According to PET-OMAD-S (machine-learned potential), AgCuSb (F4̄3m) ((001) in-plane biaxial strain of -1.5%) (remark: without LO-TO splitting) has a top zone-centre optical mode of 190 cm^-1. According to optB88-vdW, chalcopyrite CdGeP2 (I-42d) (-0.5% uniaxial strain along [001]) has an E(ε) − E(0) of 0.094 meV/atom and an axial stress under uniaxial loading (tensile positive) of -0.254 GPa.